formula  symmetry  method  result
monoclinic Ti2NiCaO6  C2/c  r2SCAN+U  electric field gradient (EFG) V_zz at calcium nuclei -4.09 ×10²¹ V/m²; asymmetry parameter of the electric field gradient at Ca 0.28; Ca quadrupolar coupling constant C_Q (absolute value) 4.03 MHz; highest pure quadrupole resonance frequency of calcium 0.857 MHz; electric field gradient (EFG) V_zz at nickel nuclei -2.22 ×10²¹ V/m²; asymmetry parameter of the electric field gradient at Ni 0.35
Pb2InNpBr8  P2/m  r2SCAN+U  saturation magnetic polarisation J_s 0.10 T
rhombohedral La4ON2  R-3m  r2SCAN+rVV10  electric field gradient (EFG) V_zz at oxygen nuclei -0.50 ×10²¹ V/m²; asymmetry parameter of the electric field gradient at O 0.00; O quadrupolar coupling constant C_Q (absolute value) 0.307 MHz; highest pure quadrupole resonance frequency of oxygen 0.092 MHz; electric field gradient (EFG) V_zz at nitrogen nuclei 0.29 ×10²¹ V/m²; asymmetry parameter of the electric field gradient at N 0.00
orthorhombic Ga5Pd2Ba  Immm  r2SCAN  Bader volume averaged over Ba sites 25.7 Å³; Bader volume averaged over Pd sites 21.3 Å³; Bader volume averaged over Ga sites 18.0 Å³